Calculated properties

Mn [Cmcm], neutral Mn vacancy (11-fold site), 24-atom cell by DFT (PBEsol) -> mean outward displacement of first-shell atoms from the defect site -0.092 Å, maximum displacement of a host atom from its unrelaxed position 0.491 Å
Co<sub>7</sub>Ni<sub>2</sub>AgCu<sub>2</sub> [Cm], neutral vacancy on the Co sublattice (site 2 of 7), supercell size: 36 atoms by DFT (PBEsol) -> mean outward displacement of first-shell atoms from the defect site -0.010 Å, maximum displacement of a host atom from its unrelaxed position 0.156 Å